{"compound": "CdI2-type Se2Zr", "system": "at 600 K", "method": "r2SCAN+rVV10", "median phonon mean free path for heat conduction [nm]": 25, "κ-weighted median phonon speed [km s⁻¹]": 2.7, "median lifetime of the phonons responsible for heat conduction [ps]": 8.1}
{"compound": "CrF6Mo", "space_group": "R-3, no. 148", "system": "at 300 K", "method": "r2SCAN+U", "median phonon mean free path for heat conduction [nm]": 36, "κ-weighted median phonon speed [km s⁻¹]": 3.5, "median lifetime of the phonons responsible for heat conduction [ps]": 9.6}
{"compound": "O6PdV2", "space_group": "C2/c, no. 15", "system": "at 300 K", "method": "DFT (r2SCAN)", "median phonon mean free path for heat conduction [nm]": 9.0, "κ-weighted median phonon speed [km s⁻¹]": 2.7, "median lifetime of the phonons responsible for heat conduction [ps]": 3.5}
{"compound": "IS8Si2Tb3", "space_group": "C2/c, no. 15", "system": "at 300 K", "method": "DFT (r2SCAN)", "median phonon mean free path for heat conduction [nm]": 13, "κ-weighted median phonon speed [km s⁻¹]": 2.0, "median lifetime of the phonons responsible for heat conduction [ps]": 5.8}
{"compound": "Sc2Te4V", "space_group": "Cm, no. 8", "system": "at 600 K", "method": "r2SCAN+rVV10", "median phonon mean free path for heat conduction [nm]": 22, "κ-weighted median phonon speed [km s⁻¹]": 2.0, "median lifetime of the phonons responsible for heat conduction [ps]": 11}
{"compound": "O8SnV3", "space_group": "P1, no. 1", "system": "at 600 K", "method": "r2SCAN+U", "median phonon mean free path for heat conduction [nm]": 21, "κ-weighted median phonon speed [km s⁻¹]": 3.9, "median lifetime of the phonons responsible for heat conduction [ps]": 4.7}
{"compound": "2H-CrCuO2", "system": "at 600 K", "method": "r2SCAN+U", "median phonon mean free path for heat conduction [nm]": 44, "κ-weighted median phonon speed [km s⁻¹]": 3.8, "median lifetime of the phonons responsible for heat conduction [ps]": 9.5}
{"compound": "MoS8V3", "space_group": "Cm, no. 8", "system": "at 600 K", "method": "r2SCAN+rVV10", "median phonon mean free path for heat conduction [nm]": 34, "κ-weighted median phonon speed [km s⁻¹]": 3.7, "median lifetime of the phonons responsible for heat conduction [ps]": 7.6}
{"compound": "CMgO3", "space_group": "P321, no. 150", "system": "at 600 K", "method": "DFT (r2SCAN)", "median phonon mean free path for heat conduction [nm]": 7.8, "κ-weighted median phonon speed [km s⁻¹]": 4.2, "median lifetime of the phonons responsible for heat conduction [ps]": 1.8}
{"compound": "HNaO4SiZn", "space_group": "P2_12_12_1, no. 19", "system": "at 300 K", "method": "DFT (r2SCAN)", "median phonon mean free path for heat conduction [nm]": 16, "κ-weighted median phonon speed [km s⁻¹]": 2.8, "median lifetime of the phonons responsible for heat conduction [ps]": 5.6}
{"compound": "GaAlP2", "space_group": "R3m", "system": "at 300 K", "method": "DFT (r2SCAN)", "median phonon mean free path for heat conduction [nm]": 380, "κ-weighted median phonon speed [km s⁻¹]": 3.6, "median lifetime of the phonons responsible for heat conduction [ps]": 97}
{"compound": "Be3Se4Zn", "space_group": "P-43m, no. 215", "system": "at 300 K", "method": "DFT (r2SCAN)", "median phonon mean free path for heat conduction [nm]": 170, "κ-weighted median phonon speed [km s⁻¹]": 2.8, "median lifetime of the phonons responsible for heat conduction [ps]": 54}
{"compound": "MgFeScO4", "space_group": "Imma", "system": "at 300 K", "method": "r2SCAN+U", "median phonon mean free path for heat conduction [nm]": 120, "κ-weighted median phonon speed [km s⁻¹]": 4.5, "median lifetime of the phonons responsible for heat conduction [ps]": 24}
{"compound": "MgS4Sb2", "space_group": "C2/m, no. 12", "system": "at 300 K", "method": "r2SCAN+rVV10", "median phonon mean free path for heat conduction [nm]": 25, "κ-weighted median phonon speed [km s⁻¹]": 2.2, "median lifetime of the phonons responsible for heat conduction [ps]": 11}
{"compound": "MgMo2O5", "space_group": "Cmcm, no. 63", "system": "at 300 K", "method": "r2SCAN+U", "median phonon mean free path for heat conduction [nm]": 36, "κ-weighted median phonon speed [km s⁻¹]": 3.4, "median lifetime of the phonons responsible for heat conduction [ps]": 8.3}
{"compound": "Ba2IrNbO6", "space_group": "Fm-3m, no. 225", "system": "at 300 K", "method": "DFT (r2SCAN)", "median phonon mean free path for heat conduction [nm]": 52, "κ-weighted median phonon speed [km s⁻¹]": 3.0, "median lifetime of the phonons responsible for heat conduction [ps]": 13}
{"compound": "As4SiSnZn2", "space_group": "I-42m, no. 121", "system": "at 300 K", "method": "DFT (r2SCAN)", "median phonon mean free path for heat conduction [nm]": 220, "κ-weighted median phonon speed [km s⁻¹]": 2.4, "median lifetime of the phonons responsible for heat conduction [ps]": 75}
{"compound": "CoGa2S4", "space_group": "I-4, no. 82", "system": "at 300 K", "method": "DFT (r2SCAN)", "median phonon mean free path for heat conduction [nm]": 160, "κ-weighted median phonon speed [km s⁻¹]": 2.8, "median lifetime of the phonons responsible for heat conduction [ps]": 48}
{"compound": "perovskite LaO3Sc", "system": "at 600 K", "method": "DFT (r2SCAN)", "median phonon mean free path for heat conduction [nm]": 31, "κ-weighted median phonon speed [km s⁻¹]": 3.2, "median lifetime of the phonons responsible for heat conduction [ps]": 8.3}
{"compound": "AuRhF6", "space_group": "R-3", "system": "at 300 K", "method": "DFT (r2SCAN)", "median phonon mean free path for heat conduction [nm]": 22, "κ-weighted median phonon speed [km s⁻¹]": 2.6, "median lifetime of the phonons responsible for heat conduction [ps]": 9.0}
{"compound": "Mg2Te3Zn", "space_group": "Cc, no. 9", "system": "at 300 K", "method": "r2SCAN+rVV10", "median phonon mean free path for heat conduction [nm]": 240, "κ-weighted median phonon speed [km s⁻¹]": 2.0, "median lifetime of the phonons responsible for heat conduction [ps]": 120}
{"compound": "chalcopyrite CuGaTe2", "space_group": "I-42d", "system": "at 300 K", "method": "r2SCAN+rVV10", "median phonon mean free path for heat conduction [nm]": 200, "κ-weighted median phonon speed [km s⁻¹]": 2.1, "median lifetime of the phonons responsible for heat conduction [ps]": 99}
{"compound": "CsCeCuS3", "space_group": "Cmcm", "system": "at 300 K", "method": "r2SCAN+rVV10", "median phonon mean free path for heat conduction [nm]": 16, "κ-weighted median phonon speed [km s⁻¹]": 1.7, "median lifetime of the phonons responsible for heat conduction [ps]": 11}
{"compound": "O6SbTiY", "space_group": "P-31c, no. 163", "system": "at 600 K", "method": "DFT (r2SCAN)", "median phonon mean free path for heat conduction [nm]": 17, "κ-weighted median phonon speed [km s⁻¹]": 3.2, "median lifetime of the phonons responsible for heat conduction [ps]": 4.7}
{"compound": "2H-Br2La", "system": "at 600 K", "method": "r2SCAN+rVV10", "median phonon mean free path for heat conduction [nm]": 16, "κ-weighted median phonon speed [km s⁻¹]": 1.7, "median lifetime of the phonons responsible for heat conduction [ps]": 7.3}
{"compound": "GaO5V2", "space_group": "C2/c, no. 15", "system": "at 300 K", "method": "r2SCAN+U", "median phonon mean free path for heat conduction [nm]": 5.1, "κ-weighted median phonon speed [km s⁻¹]": 3.2, "median lifetime of the phonons responsible for heat conduction [ps]": 1.8}
{"compound": "Gd2HfO5", "space_group": "Pnma, no. 62", "system": "at 600 K", "method": "DFT (r2SCAN)", "median phonon mean free path for heat conduction [nm]": 29, "κ-weighted median phonon speed [km s⁻¹]": 2.6, "median lifetime of the phonons responsible for heat conduction [ps]": 11}
{"compound": "AlCu2InS2Se2", "space_group": "P1, no. 1", "system": "at 300 K", "method": "DFT (r2SCAN)", "median phonon mean free path for heat conduction [nm]": 140, "κ-weighted median phonon speed [km s⁻¹]": 2.4, "median lifetime of the phonons responsible for heat conduction [ps]": 52}
{"compound": "olivine-type Ca2S4Si", "system": "at 300 K", "method": "DFT (r2SCAN)", "median phonon mean free path for heat conduction [nm]": 40, "κ-weighted median phonon speed [km s⁻¹]": 2.6, "median lifetime of the phonons responsible for heat conduction [ps]": 13}
{"compound": "PdSiF6", "space_group": "R-3", "system": "at 600 K", "method": "DFT (r2SCAN)", "median phonon mean free path for heat conduction [nm]": 21, "κ-weighted median phonon speed [km s⁻¹]": 3.5, "median lifetime of the phonons responsible for heat conduction [ps]": 5.8}
{"compound": "L12 Pd3V", "system": "at 600 K", "method": "DFT (r2SCAN)", "median phonon mean free path for heat conduction [nm]": 3.9, "κ-weighted median phonon speed [km s⁻¹]": 2.3, "median lifetime of the phonons responsible for heat conduction [ps]": 1.7}
{"compound": "botallackite (ClCu2H3O3)", "system": "at 300 K", "method": "r2SCAN+rVV10", "median phonon mean free path for heat conduction [nm]": 16, "κ-weighted median phonon speed [km s⁻¹]": 2.5, "median lifetime of the phonons responsible for heat conduction [ps]": 6.4}